{"compound": "NiPt₂CoSi₄", "space_group": "Pm", "system": "+1% uniaxial strain parallel to [001]", "method": "PET-OMat-S (machine-learned potential)", "volume [Å³/atom]": 13.6}
{"compound": "cadmium chloride", "system": "2D slab, in-plane uniaxial ε = +3%, ⊥ shortest lattice translation, other dimensions kept constant", "method": "DFT (PBEsol)", "lowest optical phonon at the zone centre (negative if imaginary) [cm⁻¹]": 122.6}
{"compound": "InSbOF₅", "space_group": "C2/m", "method": "HSE06@PBE", "calculated band gap [eV]": 1.32}
{"compound": "ordered Al₀.₅Ga₀.₅As₀.₅P₀.₅", "space_group": "Pmm2", "system": "(010) biaxial strain, ε = -1.2%", "method": "DFT (r2SCAN)", "mean electron mass [m_e]": 0.36}
{"compound": "ordered CdSe₀.₅Te₀.₅", "space_group": "P3m1", "method": "MACE-MPA-0 (machine-learned potential)", "volume [Å³/atom]": 33.5}
{"compound": "PbSc2ZrO6", "space_group": "R32", "method": "DFT (PBEsol)", "calculated smallest direct gap [eV]": 2.334}
{"compound": "GaBNAs", "space_group": "P6̄m2", "system": "1.5 GPa", "method": "r²SCAN+D3(BJ)", "volume [Å³/atom]": 16.4}
{"compound": "SnSSe", "space_group": "Cm", "system": "Cm order with 42% unlike pairs", "method": "PBE+D3(BJ)", "energy of formation [eV/atom]": -0.44}
{"compound": "titanium dioxide-II", "space_group": "Pbcn", "method": "MS2", "mean electron mass [m_e]": 1.88, "lab value": "TiO2 (anatase, I41/amd): electron mass = 1 m_e (approximate)"}
{"compound": "AlGa₄InP₆", "space_group": "Cm", "system": "(100) biaxial strain, ε = +1%", "method": "HSE06@PBE", "calculated smallest direct gap [eV]": 2.114}
{"compound": "δ′-niobium nitride", "method": "DFT (PBEsol)", "elastic Debye temperature [K]": 749.8, "lab value": "NbN (phase not stated): Debye temperature = 309 K"}
{"compound": "Sr3Ti2MnO9", "space_group": "P63/mmc", "method": "PBE+U", "net moment [μB/atom]": 0.20}
{"compound": "B3InP4", "space_group": "P-4m2", "method": "DFT (PBEsol)", "energy of formation [eV/atom]": -0.12}
{"compound": "MnGa2O4", "space_group": "Fd-3m", "method": "RPBE", "remark": "not the ground state", "largest spin moment on one atom [μB]": 4.206, "lab value": "ordered moment = 3.6 μB (cubic, for Mn, 4.2 K)"}
{"compound": "Fe₃SrSi₂", "space_group": "Imma", "method": "DFT (PBE)", "net moment [μB/atom]": 0.66}
{"compound": "Ni₆CoMn", "space_group": "Pmm2", "method": "DFT (r2SCAN)", "net moment [μB/atom]": 1.21}